First-principles data

Formula, Symmetry, Functional, Result
RbPb26Se26F, I4mm, HSEsol, cell volume per atom 28.4 Å³/atom
cubic Mn-Al compound Mn₅Al₈, I-43m, DFT-r2SCAN, rigidity modulus 72 GPa; tensile modulus 175 GPa